{"compound": "Ba3 Li1 N1", "space_group": "P6_3/mmc", "method": "AM05", "near-Fermi-level density of states (DOS, window half-width ≈ 0.4 eV) [states/eV per atom]": 0.690}
{"compound": "2H-WTe2", "method": "GLLB-SC", "direction-averaged hole mass mh (harmonic mean) [m_e]": 0.451}